Computed values

Calculations on Mo₂CrB₁₂ [Immm] with GGA-PBEsol yield an average DOS within approximately ±0.4 eV of the Fermi level of 0.116 states/eV per atom and an alloy formation enthalpy from the Immm parent compounds CrB₄ and MoB₄ of 19.30 meV/atom.
Calculations on a neutral O vacancy (3-fold site) in γ-HMnO2 [P21/c] (32-atom cell) with r²SCAN yield an average outward breathing displacement of the defect's nearest neighbours of 0.570 Å and a displacement d_max of the most displaced host atom of 0.572 Å.